the gas-phase dissociative electron attachment e⁻ + SiF2(SH) → SiF2⁻ + SH was studied in CCSD(T)//ωB97X-D3(BJ) (remark: not checked against measurements), where its thermochemical threshold energy at 0 K equals 1.47 eV.
the gas-phase reaction e + Hf(NH3) → NH3⁺ + Hf + 2e was studied in ωB97M-V//ωB97X-D3(BJ) (remark: not checked against measurements; an atom's spin-orbit lowering may be too small), where its thermochemical threshold energy at 0 K equals 10.64 eV.
Within r2SCAN-D4//ωB97X-D3(BJ), the gas-phase dissociative electron attachment e⁻ + MoCp2Br2 → MoCp2Br + Br⁻ (remark: not checked against measurements) is found to have a thermochemical threshold energy at 0 K of -0.90 eV.
the gas-phase EI fragmentation pathway BF2I + e⁻ → BFI + F⁺ + 2e⁻ was studied in B2GP-PLYP-D3(BJ)//ωB97X-D3(BJ) (remark: not checked against measurements), where its thermochemical threshold energy at 0 K equals 24.41 eV.